Computed values

1. ZrBiO$_4$ (space group No. 2), (001) slab: r2SCAN+rVV10 surface energy σ 1.1 J/m2
2. (100)-oriented PrPd4Sb2 surface (space group P4_2/mnm, No. 136): DFT-r2SCAN surface energy σ 1.1 J/m2
3. Zr$_4$CN (space group No. 74), (101) slab: DFT-r2SCAN surface energy σ 1.9 J/m2
4. Ti$_4$SiC$_2$ (space group No. 63), (110) slab: DFT-r2SCAN surface energy σ 2.4 J/m2
5. Nb$_5$Si$_3$B (space group No. 193), (0001) slab: DFT-r2SCAN surface energy σ 2.4 J/m2
6. Al$_9$Ni$_3$Er (space group No. 155), (11$\bar{2}$0) slab, no spin: DFT-r2SCAN surface energy σ 1.7 J/m2
7. CaGe$_2$O$_5$ (space group No. 55), (100) slab: DFT-r2SCAN surface energy σ 1.2 J/m2
8. AlLu$_3$O$_6$ (space group No. 148), (0001) slab: DFT-r2SCAN surface energy σ 1.7 J/m2
9. InS (space group No. 58), (101) slab: DFT-r2SCAN surface energy σ 0.4 J/m2
10. AgBS$_2$ (space group No. 122), (102) slab: DFT-r2SCAN surface energy σ 0.3 J/m2
11. Mo$_2$RuSe$_4$ (space group No. 2), (010) slab: DFT-r2SCAN surface energy σ 0.3 J/m2
12. VTa$_5$ (space group No. 65), (110) slab: DFT-PBEsol surface energy σ 2.8 J/m2